Calculated properties

Within PBEsol, CaCoSn (space group P4/nmm) is found to have a lattice constant a of 4.367 Å, a lattice constant c of 6.780 Å, a density of 5.593 g/cm³ and a mean distance to the nearest neighbour of 2.706 Å.
Experiment gives unstrained TiSe2 (CdI2 type, P-3m1) a = 3.53, c = 6 Å. Experiment gives unstrained TiSe2 (hexagonal, P-3m1) a density of 5.26 g/cm³. Within r2SCAN+D3(BJ), 1T-titanium(IV) selenide (uniaxially strained by +0.75% along [11̄00]) is found to have a lattice constant a of 3.556 Å, a lattice constant c of 6.015 Å, a density of 5.212 g/cm³, a mean distance to the nearest neighbour of 2.547 Å, a shortest distance from Se to its first shell of neighbours of 2.547 Å and a longest distance from Se to its first shell of neighbours of 2.553 Å.
Within r2SCAN, TaPt₂Ni (space group I4/mmm) (uniaxially strained by +1% along [001]) is found to have a lattice constant a of 3.845 Å, a lattice constant c of 7.878 Å, a density of 17.96 g/cm³, a mean distance to the nearest neighbour of 2.719 Å, a shortest distance from Ni to its first shell of neighbours of 2.719 Å and a longest distance from Ni to its first shell of neighbours of 2.752 Å.
In experiments on CoFe (wairauite, Pm-3m), the density is 8.2 g/cm³. CoFe (space group C2/m) was studied in PBEsol, where its lattice constant a equals 8.782 Å, its lattice constant b equals 2.425 Å, its lattice constant c equals 4.203 Å, its density equals 9.685 g/cm³, its mean distance to the nearest neighbour equals 2.376 Å and its β of the conventional cell equals 118.4 °.